Simulation summary

When As substituting for Ge in Mn2Ge (P63/mmc) (8.33% As) is calculated with optB86b-vdW, the electronic density of states near the Fermi level (within about 0.4 eV) is 0.996 states/eV per atom, the electron spin polarization in an energy window around EF is -10.73 %, the total spin moment ms of the cell is 45.99 Bohr magnetons and the largest local spin magnetic moment μ_spin is 2.050 Bohr magnetons.